Computed values

crystal; symmetry; case; functional; remark; result
gas-phase reaction ScEt3 → ScEt2 + Et; -; -; a collision-limit estimate on ωB97M-V//PBE0-D3(BJ); not checked against measurements; "upper-bound log10 k(p→∞) at 200 °C, with k in s⁻¹ -12.1; upper-bound log10 k(p→∞) at 300 °C, with k in s⁻¹ -6.6; upper-bound log10 k(p→∞) at 400 °C, with k in s⁻¹ -2.8"
4H-SiC(0001), with one OH on each top Si atom; -; ordered monolayer of the silanetriol C18H40O3Si (O-H* + R-Si(OH)3 → O-Si(OH)2R* + H2O, R = octadecyl); optB88-vdW on rev-vdW-DF2 geometries; "this kind of calculation missed its lab check; on the hexagonally stacked one of this polytype's two terraces; the silanes aren't cross-linked; at one density or more, a proton has passed between the heads, so the equation gives their average form"; grafting density giving the lowest per-molecule energy (of 3.49, 4.07 and 4.88) 4.07 molecules/nm²
reactant complex of the gas-phase abstraction TiCpCl3 + SiH3 → TiCpCl2 + SiH3Cl; -; doublet spin state; PBE0-D3(BJ)//ωB97X-D3(BJ); not checked against measurements; enthalpy relative to the separated reactants at 298 K -8.0 kJ/mol
second transition state in the aqueous oxidation of the Si-Ge bond of Si(GeH3)(OH)2-GeH3 (a cluster model of SiGe) by HOCl; -; "3 further explicit waters, etchant at 1 mol/L, multistep oxidation; at this point: Ge-O forms, Si-Ge breaks and O-Cl breaks"; B3LYP-D4/C-PCM; -; "internuclear distance of the scissile Si–Ge bond to the leaving group 2.479 Å; magnitude of the imaginary vibrational frequency 259 cm⁻¹"
CaRu₂Ge₂; I4/mmm; structure optimized with r2SCAN; LAK; -; "ρ₀λ product along a (constant mean free path approximation) 19.7 ×10⁻¹⁶ Ω m²; resistivity–mean free path product for transport along c, constant-λ approximation 41.1 ×10⁻¹⁶ Ω m²; product of bulk resistivity and electron mean free path ρ_0λ (constant λ, conductivity averaged over directions) 23.9 ×10⁻¹⁶ Ω m²"
amorphous SiO₂ surface carrying 4.1 × 10¹⁴ OH/cm²; -; band of the C-H stretch of CH bonded to two C and Hf (5 modes per cell) at the reacting site after the step O-H* + O-Hf(C5H5)(NMe2)2* → (O)2Hf(C5H5)(NMe2)* + HNMe2 (earlier: HfCp(NMe2)3 binds at O-H and loses NMe2 as HNMe2), cell area 1.5 nm²; rev-vdW-DF2; "one small patch, and a learned potential made the glass; the product may have lower forms"; bond length averaged over the stretching bonds 1.090 Å
Zn-V co-doped wurtzite AlN with 8.33% Zn and 4.17% V on the cation sites; -; zero external stress, single Al₄₂Zn₄V₂N₄₈ SQS cell, concerted ferroelectric switching via layered hexagonal geometry; DFT (LDA); not checked against measurements; "switching barrier E_b 182.7 meV per formula unit; reaction energy of polarization switching, E_final − E_initial, without dopant rearrangement 3.7 meV per formula unit; half the switched polarization along c 135.0 μC/cm2"
gas-phase dissociation WF6(SMe2) → WF5(SMe2) + F; -; -; B2GP-PLYP-D3(BJ)//ωB97X-D3(BJ); not checked against measurements; bond dissociation energy (BDE) at 0 K 3.87 eV